magnesium zinc fluoride (MgZnF4) [#65], [010] axis strained uniaxially by +0.8% by DFT-LDA => energy relative to the unstrained cell 0.316 meV/atom, uniaxial stress, positive in tension 1.478 GPa
TiSi2O6 [#5] by GGA-PBE => hole mass (harmonic mean over directions) 2.672 m_e
8H-silicon carbide by GGA-PBE => calculated smallest direct gap 2.863 eV [measured: SiC (cubic, F-43m): smallest direct gap = 6.0 eV (300 K)]
Fe2PtPd [I4/mmm] by GGA-PBEsol => magnetic moment 1.62 μB/atom
platinum disulfide [#164], (0001)-plane biaxial strain: -0.8% by PBE+D3(BJ) => energy relative to the unstrained cell 1.624 meV/atom, mean in-plane stress, positive in tension -1.903 GPa
MgZn2O3 [P3m1] by MACE-MPA-0 (machine-learned potential) => bulk modulus 128 GPa
scandium lead tantalum oxide (ScPb2TaO6) [#25] by SevenNet-0 (machine-learned potential) => volume 14.2 Å³/atom
copper indium telluride [#12] by rSCAN => density of states within about 0.2 eV of the Fermi level 0.628 states/eV per atom, mean Fermi velocity 5.616 10⁵ m/s